Relaxed structures from a DFT study of N2H4 adsorbed on Ir(111) precovered with 1.9 (EtCp) per nm²

They can include metastable forms and reference structures, such as a clean host or a free molecule. Learned potentials proposed many of the starting structures, and made any amorphous part.

A slab (C21H31Ir150N2), relaxed in rev-vdW-DF2 with the first 100 atoms held:
204
Lattice="13.643 0 0 -6.8215 11.8152 0 0 0 30" pbc="T T F"
Ir 1.364 0.788 6
Ir 4.093 0.788 6
Ir 6.821 0.788 6
Ir 9.55 0.788 6
Ir 12.279 0.788 6
Ir 0 3.151 6
Ir 2.729 3.151 6
Ir 5.457 3.151 6
Ir 8.186 3.151 6
Ir 10.914 3.151 6
Ir -1.364 5.514 6
Ir 1.364 5.514 6
Ir 4.093 5.514 6
Ir 6.822 5.514 6
Ir 9.55 5.514 6
Ir -2.729 7.877 6
Ir 0 7.877 6
Ir 2.729 7.877 6
Ir 5.457 7.877 6
Ir 8.186 7.877 6
Ir -4.093 10.24 6
Ir -1.364 10.24 6
Ir 1.364 10.24 6
Ir 4.093 10.24 6
Ir 6.822 10.24 6
Ir 0 0 8.228
Ir 2.729 0 8.228
Ir 5.457 0 8.228
Ir 8.186 0 8.228
Ir 10.914 0 8.228
Ir -1.364 2.363 8.228
Ir 1.364 2.363 8.228
Ir 4.093 2.363 8.228
Ir 6.822 2.363 8.228
Ir 9.55 2.363 8.228
Ir -2.729 4.726 8.228
Ir 0 4.726 8.228
Ir 2.729 4.726 8.228
Ir 5.457 4.726 8.228
Ir 8.186 4.726 8.228
Ir -4.093 7.089 8.228
Ir -1.364 7.089 8.228
Ir 1.364 7.089 8.228
Ir 4.093 7.089 8.228
Ir 6.821 7.089 8.228
Ir -5.457 9.452 8.228
Ir -2.729 9.452 8.228
Ir 0 9.452 8.228
Ir 2.729 9.452 8.228
Ir 5.457 9.452 8.228
Ir 0 1.575 10.456
Ir 2.729 1.575 10.456
Ir 5.457 1.575 10.456
Ir 8.186 1.575 10.456
Ir 10.914 1.575 10.456
Ir -1.364 3.938 10.456
Ir 1.364 3.938 10.456
Ir 4.093 3.938 10.456
Ir 6.822 3.938 10.456
Ir 9.55 3.938 10.456
Ir -2.729 6.301 10.456
Ir 0 6.301 10.456
Ir 2.729 6.301 10.456
Ir 5.457 6.301 10.456
Ir 8.186 6.301 10.456
Ir -4.093 8.665 10.456
Ir -1.364 8.665 10.456
Ir 1.364 8.665 10.456
Ir 4.093 8.665 10.456
Ir 6.821 8.665 10.456
Ir -5.457 11.027 10.456
Ir -2.729 11.027 10.456
Ir 0 11.027 10.456
Ir 2.729 11.027 10.456
Ir 5.457 11.027 10.456
Ir 1.364 0.788 12.684
Ir 4.093 0.788 12.684
Ir 6.821 0.788 12.684
Ir 9.55 0.788 12.684
Ir 12.279 0.788 12.684
Ir 0 3.151 12.684
Ir 2.729 3.151 12.684
Ir 5.457 3.151 12.684
Ir 8.186 3.151 12.684
Ir 10.914 3.151 12.684
Ir -1.364 5.514 12.684
Ir 1.364 5.514 12.684
Ir 4.093 5.514 12.684
Ir 6.822 5.514 12.684
Ir 9.55 5.514 12.684
Ir -2.729 7.877 12.684
Ir 0 7.877 12.684
Ir 2.729 7.877 12.684
Ir 5.457 7.877 12.684
Ir 8.186 7.877 12.684
Ir -4.093 10.24 12.684
Ir -1.364 10.24 12.684
Ir 1.364 10.24 12.684
Ir 4.093 10.24 12.684
Ir 6.822 10.24 12.684
Ir -0.001 0.001 14.913
Ir 8.186 0 14.913
Ir 1.348 2.35 14.903
Ir 6.844 2.35 14.907
Ir -1.355 2.354 14.912
Ir 4.091 2.364 14.901
Ir 9.539 2.35 14.913
Ir -2.73 4.734 14.91
Ir 0.004 4.723 14.883
Ir 5.455 4.748 14.904
Ir 8.185 4.723 14.882
Ir 2.731 4.75 14.905
Ir -4.09 7.088 14.909
Ir -1.367 7.087 14.908
Ir 1.381 7.084 14.915
Ir 4.093 7.09 14.914
Ir 6.807 7.085 14.912
Ir -5.463 9.47 14.913
Ir -2.726 9.454 14.882
Ir 0.005 9.464 14.908
Ir 2.735 9.455 14.919
Ir 5.454 9.455 14.918
Ir -4.116 11.803 14.906
Ir -1.343 11.805 14.905
Ir 4.091 11.808 14.918
Ir 2.758 1.594 17.045
Ir 5.426 1.592 17.042
Ir 10.908 1.618 17.041
Ir 4.095 3.905 17.044
Ir 1.331 8.639 17.039
Ir 6.862 8.647 17.043
Ir 1.347 3.946 17.062
Ir -1.353 3.952 17.066
Ir 6.835 3.951 17.058
Ir 9.537 3.951 17.073
Ir -0.006 6.285 17.071
Ir 8.19 6.287 17.069
Ir -4.078 8.669 17.067
Ir -1.38 8.665 17.07
Ir 4.091 8.667 17.128
Ir -2.729 11.009 17.056
Ir 2.73 11.032 17.128
Ir 5.455 11.028 17.127
Ir -2.732 6.302 17.177
Ir -0.002 1.607 17.278
Ir 8.178 1.62 17.34
Ir 2.689 6.282 17.329
Ir 5.482 6.285 17.279
Ir -5.42 11.008 17.333
Ir -0.03 11.012 17.273
C 4.125 8.127 19.181
C 2.242 11.274 19.18
C 5.904 11.327 19.18
C 8.855 0.936 19.305
C 12.93 0.992 19.259
C 0.696 1.279 19.316
C 4.851 5.846 19.316
N -2.717 6.371 19.314
C 2.938 7.224 19.297
C 5.306 7.209 19.26
C 0.867 10.691 19.253
C 7.278 10.749 19.297
C -0.103 11.751 19.311
C 7.448 1.244 19.398
C 3.353 5.846 19.394
C -5.378 11.796 19.396
H -3.588 6.832 19.604
H -1.943 6.993 19.581
H 0.685 9.688 19.644
H 9.631 1.575 19.732
H 12.163 1.657 19.661
H 7.958 4.08 19.684
H 10.302 4.545 19.738
H -1.733 4.707 19.722
H 0.622 5.117 19.689
H 6.267 7.54 19.659
H 1.995 7.586 19.709
H -3.306 9.824 19.687
H 7.433 9.75 19.71
H 3.471 0.553 19.803
H 1.112 2.18 19.769
H 5.88 2.641 19.833
H 2.814 3.807 19.788
H 5.424 5.034 19.767
H 4.14 9.013 19.828
H 3.008 10.825 19.826
H 5.128 10.897 19.826
H -1.09 11.644 19.763
N -2.587 5.154 20.098
C 6.836 2.312 20.28
C 2.692 4.796 20.264
C -4.14 11.751 20.268
C 7.713 3.517 20.601
C 1.228 5.046 20.609
C -3.603 10.363 20.603
H 8.655 3.214 21.086
H -4.356 9.756 21.132
H 2.408 0.452 21.211
H 6.568 1.802 21.227
H 0.827 4.225 21.223
H 3.282 4.758 21.202
H 1.1 5.979 21.18
H 7.194 4.198 21.293
H -2.721 10.439 21.257

A slab (C21H31Ir150N2), relaxed in rev-vdW-DF2 with the first 100 atoms held:
204
Lattice="13.643 0 0 -6.8215 11.8152 0 0 0 30" pbc="T T F"
Ir 1.364 0.788 6
Ir 4.093 0.788 6
Ir 6.821 0.788 6
Ir 9.55 0.788 6
Ir 12.279 0.788 6
Ir 0 3.151 6
Ir 2.729 3.151 6
Ir 5.457 3.151 6
Ir 8.186 3.151 6
Ir 10.914 3.151 6
Ir -1.364 5.514 6
Ir 1.364 5.514 6
Ir 4.093 5.514 6
Ir 6.822 5.514 6
Ir 9.55 5.514 6
Ir -2.729 7.877 6
Ir 0 7.877 6
Ir 2.729 7.877 6
Ir 5.457 7.877 6
Ir 8.186 7.877 6
Ir -4.093 10.24 6
Ir -1.364 10.24 6
Ir 1.364 10.24 6
Ir 4.093 10.24 6
Ir 6.822 10.24 6
Ir 0 0 8.228
Ir 2.729 0 8.228
Ir 5.457 0 8.228
Ir 8.186 0 8.228
Ir 10.914 0 8.228
Ir -1.364 2.363 8.228
Ir 1.364 2.363 8.228
Ir 4.093 2.363 8.228
Ir 6.822 2.363 8.228
Ir 9.55 2.363 8.228
Ir -2.729 4.726 8.228
Ir 0 4.726 8.228
Ir 2.729 4.726 8.228
Ir 5.457 4.726 8.228
Ir 8.186 4.726 8.228
Ir -4.093 7.089 8.228
Ir -1.364 7.089 8.228
Ir 1.364 7.089 8.228
Ir 4.093 7.089 8.228
Ir 6.821 7.089 8.228
Ir -5.457 9.452 8.228
Ir -2.729 9.452 8.228
Ir 0 9.452 8.228
Ir 2.729 9.452 8.228
Ir 5.457 9.452 8.228
Ir 0 1.575 10.456
Ir 2.729 1.575 10.456
Ir 5.457 1.575 10.456
Ir 8.186 1.575 10.456
Ir 10.914 1.575 10.456
Ir -1.364 3.938 10.456
Ir 1.364 3.938 10.456
Ir 4.093 3.938 10.456
Ir 6.822 3.938 10.456
Ir 9.55 3.938 10.456
Ir -2.729 6.301 10.456
Ir 0 6.301 10.456
Ir 2.729 6.301 10.456
Ir 5.457 6.301 10.456
Ir 8.186 6.301 10.456
Ir -4.093 8.665 10.456
Ir -1.364 8.665 10.456
Ir 1.364 8.665 10.456
Ir 4.093 8.665 10.456
Ir 6.821 8.665 10.456
Ir -5.457 11.027 10.456
Ir -2.729 11.027 10.456
Ir 0 11.027 10.456
Ir 2.729 11.027 10.456
Ir 5.457 11.027 10.456
Ir 1.364 0.788 12.684
Ir 4.093 0.788 12.684
Ir 6.821 0.788 12.684
Ir 9.55 0.788 12.684
Ir 12.279 0.788 12.684
Ir 0 3.151 12.684
Ir 2.729 3.151 12.684
Ir 5.457 3.151 12.684
Ir 8.186 3.151 12.684
Ir 10.914 3.151 12.684
Ir -1.364 5.514 12.684
Ir 1.364 5.514 12.684
Ir 4.093 5.514 12.684
Ir 6.822 5.514 12.684
Ir 9.55 5.514 12.684
Ir -2.729 7.877 12.684
Ir 0 7.877 12.684
Ir 2.729 7.877 12.684
Ir 5.457 7.877 12.684
Ir 8.186 7.877 12.684
Ir -4.093 10.24 12.684
Ir -1.364 10.24 12.684
Ir 1.364 10.24 12.684
Ir 4.093 10.24 12.684
Ir 6.822 10.24 12.684
Ir -0.001 0.001 14.913
Ir 8.186 0.001 14.913
Ir 1.348 2.349 14.903
Ir 6.845 2.35 14.907
Ir -1.355 2.354 14.912
Ir 4.091 2.364 14.901
Ir 9.539 2.351 14.913
Ir -2.73 4.734 14.91
Ir 0.004 4.724 14.884
Ir 2.731 4.747 14.902
Ir 5.456 4.748 14.902
Ir 8.186 4.723 14.881
Ir -4.09 7.088 14.908
Ir -1.368 7.086 14.91
Ir 1.379 7.084 14.915
Ir 4.093 7.09 14.913
Ir 6.806 7.085 14.913
Ir -5.462 9.47 14.914
Ir -2.726 9.454 14.882
Ir 0.005 9.464 14.908
Ir 2.735 9.455 14.92
Ir 5.454 9.455 14.919
Ir -4.116 11.803 14.906
Ir -1.343 11.805 14.904
Ir 4.091 11.808 14.919
Ir 2.758 1.594 17.044
Ir 5.426 1.591 17.042
Ir 10.908 1.618 17.041
Ir 4.095 3.902 17.043
Ir 1.33 8.641 17.039
Ir 6.862 8.648 17.044
Ir 1.343 3.949 17.063
Ir -1.353 3.953 17.066
Ir 6.836 3.951 17.057
Ir 9.537 3.951 17.075
Ir -0.007 6.285 17.075
Ir 8.189 6.287 17.068
Ir -4.079 8.668 17.068
Ir -1.38 8.666 17.07
Ir 4.091 8.668 17.131
Ir -2.729 11.009 17.056
Ir 2.73 11.031 17.128
Ir 5.456 11.027 17.127
Ir -2.733 6.304 17.177
Ir -0.003 1.607 17.278
Ir 8.179 1.62 17.338
Ir 2.694 6.285 17.304
Ir 5.484 6.287 17.28
Ir -5.42 11.01 17.335
Ir -0.03 11.013 17.275
C 4.104 8.113 19.184
C 2.243 11.274 19.18
C 5.906 11.324 19.181
C 8.861 0.936 19.303
C 12.926 0.99 19.259
C 0.69 1.285 19.316
C 4.841 5.834 19.315
N -2.734 6.361 19.314
C 2.919 7.203 19.282
C 5.288 7.2 19.267
C 0.866 10.695 19.255
C 7.284 10.753 19.3
C -0.1 11.76 19.313
C 7.456 1.25 19.398
C 3.343 5.826 19.358
C -5.378 11.805 19.398
H -3.675 6.658 19.604
H -2.082 7.106 19.589
H 0.682 9.694 19.648
H 9.64 1.573 19.727
H 12.155 1.651 19.66
H 8.01 4.071 19.682
H 10.599 4.457 19.734
H -1.485 4.878 19.693
H 1.971 7.547 19.702
H 6.246 7.535 19.67
H 7.443 9.755 19.713
H -3.292 9.85 19.689
H 3.466 0.578 19.806
H 1.102 2.189 19.769
H 5.902 2.664 19.828
H 2.947 3.771 19.827
H 5.415 5.022 19.762
H 4.11 8.995 19.836
H 3.007 10.823 19.826
H 5.132 10.89 19.827
H -1.088 11.656 19.766
H 1.541 4.838 19.963
N -2.394 5.178 20.088
C 2.624 4.771 20.166
C 6.852 2.325 20.278
C -4.14 11.77 20.271
C 7.743 3.52 20.6
C -3.592 10.386 20.605
H 8.674 3.208 21.1
H -4.34 9.774 21.133
H 2.404 0.468 21.213
H 6.576 1.819 21.226
H 7.225 4.216 21.278
H -2.71 10.469 21.259
C 2.896 4.934 21.668
H 3.971 4.848 21.891
H 2.555 5.916 22.029
H 2.371 4.158 22.245

A slab (C21H31Ir150N2), relaxed in rev-vdW-DF2 with the first 100 atoms held:
204
Lattice="13.643 0 0 -6.8215 11.8152 0 0 0 30" pbc="T T F"
Ir 1.364 0.788 6
Ir 4.093 0.788 6
Ir 6.821 0.788 6
Ir 9.55 0.788 6
Ir 12.279 0.788 6
Ir 0 3.151 6
Ir 2.729 3.151 6
Ir 5.457 3.151 6
Ir 8.186 3.151 6
Ir 10.914 3.151 6
Ir -1.364 5.514 6
Ir 1.364 5.514 6
Ir 4.093 5.514 6
Ir 6.822 5.514 6
Ir 9.55 5.514 6
Ir -2.729 7.877 6
Ir 0 7.877 6
Ir 2.729 7.877 6
Ir 5.457 7.877 6
Ir 8.186 7.877 6
Ir -4.093 10.24 6
Ir -1.364 10.24 6
Ir 1.364 10.24 6
Ir 4.093 10.24 6
Ir 6.822 10.24 6
Ir 0 0 8.228
Ir 2.729 0 8.228
Ir 5.457 0 8.228
Ir 8.186 0 8.228
Ir 10.914 0 8.228
Ir -1.364 2.363 8.228
Ir 1.364 2.363 8.228
Ir 4.093 2.363 8.228
Ir 6.822 2.363 8.228
Ir 9.55 2.363 8.228
Ir -2.729 4.726 8.228
Ir 0 4.726 8.228
Ir 2.729 4.726 8.228
Ir 5.457 4.726 8.228
Ir 8.186 4.726 8.228
Ir -4.093 7.089 8.228
Ir -1.364 7.089 8.228
Ir 1.364 7.089 8.228
Ir 4.093 7.089 8.228
Ir 6.821 7.089 8.228
Ir -5.457 9.452 8.228
Ir -2.729 9.452 8.228
Ir 0 9.452 8.228
Ir 2.729 9.452 8.228
Ir 5.457 9.452 8.228
Ir 0 1.575 10.456
Ir 2.729 1.575 10.456
Ir 5.457 1.575 10.456
Ir 8.186 1.575 10.456
Ir 10.914 1.575 10.456
Ir -1.364 3.938 10.456
Ir 1.364 3.938 10.456
Ir 4.093 3.938 10.456
Ir 6.822 3.938 10.456
Ir 9.55 3.938 10.456
Ir -2.729 6.301 10.456
Ir 0 6.301 10.456
Ir 2.729 6.301 10.456
Ir 5.457 6.301 10.456
Ir 8.186 6.301 10.456
Ir -4.093 8.665 10.456
Ir -1.364 8.665 10.456
Ir 1.364 8.665 10.456
Ir 4.093 8.665 10.456
Ir 6.821 8.665 10.456
Ir -5.457 11.027 10.456
Ir -2.729 11.027 10.456
Ir 0 11.027 10.456
Ir 2.729 11.027 10.456
Ir 5.457 11.027 10.456
Ir 1.364 0.788 12.684
Ir 4.093 0.788 12.684
Ir 6.821 0.788 12.684
Ir 9.55 0.788 12.684
Ir 12.279 0.788 12.684
Ir 0 3.151 12.684
Ir 2.729 3.151 12.684
Ir 5.457 3.151 12.684
Ir 8.186 3.151 12.684
Ir 10.914 3.151 12.684
Ir -1.364 5.514 12.684
Ir 1.364 5.514 12.684
Ir 4.093 5.514 12.684
Ir 6.822 5.514 12.684
Ir 9.55 5.514 12.684
Ir -2.729 7.877 12.684
Ir 0 7.877 12.684
Ir 2.729 7.877 12.684
Ir 5.457 7.877 12.684
Ir 8.186 7.877 12.684
Ir -4.093 10.24 12.684
Ir -1.364 10.24 12.684
Ir 1.364 10.24 12.684
Ir 4.093 10.24 12.684
Ir 6.822 10.24 12.684
Ir -0.007 0.012 14.908
Ir 2.738 0.003 14.927
Ir 8.21 0 14.905
Ir -1.344 2.356 14.91
Ir 1.362 2.365 14.909
Ir 4.09 2.363 14.899
Ir 6.818 2.375 14.91
Ir 9.553 2.37 14.898
Ir 0.019 4.719 14.909
Ir 2.711 4.721 14.921
Ir 5.472 4.714 14.912
Ir 8.182 4.728 14.909
Ir 10.91 4.728 14.898
Ir -1.361 7.109 14.92
Ir 1.37 7.093 14.897
Ir 4.098 7.097 14.912
Ir 6.834 7.075 14.902
Ir 9.534 7.076 14.906
Ir -2.737 9.449 14.883
Ir 5.435 9.441 14.907
Ir 0.002 9.451 14.918
Ir 2.731 9.455 14.908
Ir 8.178 9.455 14.877
Ir -1.372 11.811 14.905
Ir 4.081 11.805 14.909
Ir 8.193 1.562 17.049
Ir -1.382 3.959 17.045
Ir 5.446 6.304 17.043
Ir -5.471 10.984 17.049
Ir 5.474 11.027 17.049
Ir 0.009 11.07 17.04
Ir 2.749 1.583 17.128
Ir 5.451 1.574 17.075
Ir 10.907 1.591 17.057
Ir 4.102 3.94 17.056
Ir 9.581 3.94 17.136
Ir -2.707 6.316 17.056
Ir -0.009 6.309 17.066
Ir 2.732 6.283 17.058
Ir -4.136 8.663 17.057
Ir -1.367 8.666 17.136
Ir 1.353 8.664 17.13
Ir 6.834 8.673 17.051
Ir -2.727 11.02 17.135
Ir -0.017 1.558 17.267
Ir 6.806 3.923 17.278
Ir 1.358 3.975 17.348
Ir 8.181 6.337 17.341
Ir 4.107 8.644 17.272
Ir 2.74 11.074 17.348
C 0.9 1.214 19.246
C 2.269 1.816 19.181
C 9.096 4.201 19.182
C 1.823 8.93 19.18
N -1.757 9.168 19.198
N -2.35 10.532 19.198
C -0.082 2.263 19.309
C 2.042 3.291 19.311
C 7.729 3.599 19.254
C 6.744 4.646 19.32
C 8.869 5.673 19.3
C 3.187 8.315 19.251
C 4.177 9.355 19.309
C 2.062 10.403 19.304
C 0.631 3.576 19.402
C 7.461 5.962 19.403
C 3.476 10.673 19.399
H -2.492 8.512 19.499
H -1.628 11.194 19.521
H 0.736 0.201 19.623
H 10.028 1.686 19.572
H 7.565 2.588 19.63
H 1.068 6.36 19.614
H 3.338 7.304 19.634
H 7.86 8.822 19.637
H 2.814 3.937 19.734
H 9.643 6.314 19.726
H 1.307 11.061 19.741
H 3.048 1.38 19.822
H -1.067 2.156 19.763
H 9.877 3.774 19.821
H 5.758 4.527 19.775
H -0.981 4.916 19.846
H 1.064 8.489 19.841
H -0.954 9.135 19.844
H 5.163 9.244 19.763
H -3.175 10.551 19.816
H 11.947 0.1 19.935
H 5.86 7.285 19.902
C -0.011 4.621 20.287
C 6.849 7.011 20.304
C 4.113 11.692 20.313
C 10.155 1.16 20.533
C 0.829 5.856 20.565
C 7.678 8.262 20.571
H 9.151 0.964 20.944
H 8.656 8.005 21.014
H 1.777 5.604 21.069
H 10.679 1.826 21.236
H -0.246 4.11 21.243
H 0.284 6.562 21.212
H 6.654 6.501 21.27
H 7.159 8.926 21.28
H 4.257 11.176 21.285

A slab (C21H31Ir150N2), relaxed in rev-vdW-DF2 with the first 100 atoms held:
204
Lattice="13.643 0 0 -6.8215 11.8152 0 0 0 30" pbc="T T F"
Ir 1.364 0.788 6
Ir 4.093 0.788 6
Ir 6.821 0.788 6
Ir 9.55 0.788 6
Ir 12.279 0.788 6
Ir 0 3.151 6
Ir 2.729 3.151 6
Ir 5.457 3.151 6
Ir 8.186 3.151 6
Ir 10.914 3.151 6
Ir -1.364 5.514 6
Ir 1.364 5.514 6
Ir 4.093 5.514 6
Ir 6.822 5.514 6
Ir 9.55 5.514 6
Ir -2.729 7.877 6
Ir 0 7.877 6
Ir 2.729 7.877 6
Ir 5.457 7.877 6
Ir 8.186 7.877 6
Ir -4.093 10.24 6
Ir -1.364 10.24 6
Ir 1.364 10.24 6
Ir 4.093 10.24 6
Ir 6.822 10.24 6
Ir 0 0 8.228
Ir 2.729 0 8.228
Ir 5.457 0 8.228
Ir 8.186 0 8.228
Ir 10.914 0 8.228
Ir -1.364 2.363 8.228
Ir 1.364 2.363 8.228
Ir 4.093 2.363 8.228
Ir 6.822 2.363 8.228
Ir 9.55 2.363 8.228
Ir -2.729 4.726 8.228
Ir 0 4.726 8.228
Ir 2.729 4.726 8.228
Ir 5.457 4.726 8.228
Ir 8.186 4.726 8.228
Ir -4.093 7.089 8.228
Ir -1.364 7.089 8.228
Ir 1.364 7.089 8.228
Ir 4.093 7.089 8.228
Ir 6.821 7.089 8.228
Ir -5.457 9.452 8.228
Ir -2.729 9.452 8.228
Ir 0 9.452 8.228
Ir 2.729 9.452 8.228
Ir 5.457 9.452 8.228
Ir 0 1.575 10.456
Ir 2.729 1.575 10.456
Ir 5.457 1.575 10.456
Ir 8.186 1.575 10.456
Ir 10.914 1.575 10.456
Ir -1.364 3.938 10.456
Ir 1.364 3.938 10.456
Ir 4.093 3.938 10.456
Ir 6.822 3.938 10.456
Ir 9.55 3.938 10.456
Ir -2.729 6.301 10.456
Ir 0 6.301 10.456
Ir 2.729 6.301 10.456
Ir 5.457 6.301 10.456
Ir 8.186 6.301 10.456
Ir -4.093 8.665 10.456
Ir -1.364 8.665 10.456
Ir 1.364 8.665 10.456
Ir 4.093 8.665 10.456
Ir 6.821 8.665 10.456
Ir -5.457 11.027 10.456
Ir -2.729 11.027 10.456
Ir 0 11.027 10.456
Ir 2.729 11.027 10.456
Ir 5.457 11.027 10.456
Ir 1.364 0.788 12.684
Ir 4.093 0.788 12.684
Ir 6.821 0.788 12.684
Ir 9.55 0.788 12.684
Ir 12.279 0.788 12.684
Ir 0 3.151 12.684
Ir 2.729 3.151 12.684
Ir 5.457 3.151 12.684
Ir 8.186 3.151 12.684
Ir 10.914 3.151 12.684
Ir -1.364 5.514 12.684
Ir 1.364 5.514 12.684
Ir 4.093 5.514 12.684
Ir 6.822 5.514 12.684
Ir 9.55 5.514 12.684
Ir -2.729 7.877 12.684
Ir 0 7.877 12.684
Ir 2.729 7.877 12.684
Ir 5.457 7.877 12.684
Ir 8.186 7.877 12.684
Ir -4.093 10.24 12.684
Ir -1.364 10.24 12.684
Ir 1.364 10.24 12.684
Ir 4.093 10.24 12.684
Ir 6.822 10.24 12.684
Ir 0.002 0 14.912
Ir 5.456 0.024 14.904
Ir 8.188 0.019 14.909
Ir -1.352 2.359 14.908
Ir 1.353 2.352 14.908
Ir 4.101 2.355 14.92
Ir 6.821 2.361 14.91
Ir 9.54 2.35 14.915
Ir -2.735 4.736 14.913
Ir 0.007 4.722 14.883
Ir 2.731 4.74 14.914
Ir 5.459 4.729 14.916
Ir 8.179 4.72 14.897
Ir -1.371 7.084 14.903
Ir 1.388 7.078 14.902
Ir 4.093 7.091 14.912
Ir 6.81 7.089 14.898
Ir 9.547 7.085 14.908
Ir 2.75 9.441 14.907
Ir -5.463 9.47 14.912
Ir -2.733 9.453 14.881
Ir 0.006 9.456 14.891
Ir 5.451 9.454 14.932
Ir -4.115 11.807 14.911
Ir 4.099 11.811 14.897
Ir 2.736 1.58 17.049
Ir 4.057 3.919 17.041
Ir 6.862 8.646 17.045
Ir 1.331 8.682 17.04
Ir -0.008 10.987 17.046
Ir 10.9 1.589 17.051
Ir 9.569 3.949 17.058
Ir -1.355 3.954 17.064
Ir 1.338 3.954 17.075
Ir 6.834 3.953 17.135
Ir -0.009 6.293 17.058
Ir 5.478 6.298 17.136
Ir 8.183 6.3 17.07
Ir -4.082 8.669 17.069
Ir -1.356 8.677 17.068
Ir -2.725 10.998 17.059
Ir 2.737 11.03 17.054
Ir 5.442 11.036 17.131
Ir -2.727 6.311 17.168
Ir -0.006 1.607 17.281
Ir 5.433 1.562 17.276
Ir 8.219 1.557 17.301
Ir 2.691 6.279 17.307
Ir 4.079 8.677 17.278
Ir -5.423 11.012 17.351
C 6.819 3.386 19.186
C 4.986 6.571 19.183
C 5.89 11.326 19.186
C 12.899 0.992 19.261
C 6.094 1.103 19.308
C 0.659 1.299 19.323
C 5.638 2.467 19.266
C 8.005 2.481 19.282
C 3.612 5.991 19.279
N -2.744 6.382 19.306
C 4.778 8.049 19.262
C 3.37 8.338 19.318
C 7.274 10.764 19.308
C 1.423 0.012 19.408
C 7.591 1.102 19.353
C 2.623 7.039 19.364
H 12.114 1.647 19.645
H -3.721 6.534 19.586
H -2.217 7.221 19.582
H -3.112 10.043 19.627
H 4.683 2.8 19.68
H 8.952 2.831 19.699
H 10.919 4.448 19.697
H 3.442 4.994 19.693
H -1.27 5.137 19.739
H 5.547 8.702 19.673
H 7.45 9.773 19.732
H 5.533 0.279 19.753
H 1.064 2.21 19.771
H 6.817 4.272 19.834
H 5.766 6.143 19.826
H 0.618 7.654 19.834
H 2.95 9.24 19.768
H 1.171 10.864 19.818
H 5.107 10.894 19.824
H 9.4 0.116 19.942
H 3.377 0.719 19.903
H 0.928 5.919 20.015
N -2.233 5.269 20.092
C 8.318 0.048 20.155
C 1.362 6.918 20.186
C 2.642 0.002 20.305
C -3.52 10.468 20.56
H -4.234 9.74 20.979
H 2.303 0.424 21.273
H -2.693 10.575 21.281
C 8.059 0.208 21.66
C 1.643 7.123 21.682
H 6.986 0.124 21.891
H 2.049 8.127 21.879
H 8.405 1.19 22.02
H 2.373 6.387 22.052
H 1.766 11.246 22.231
H 0.719 7.012 22.268
